HSE06 at r2SCAN's lattice run on alpha-GaN, Mg_Ga-Mn_Ga pair, defect charge -1, Cs point symmetry finished: average distance between the defect Mg atom and 4 neighboring N atoms = 2.051 Å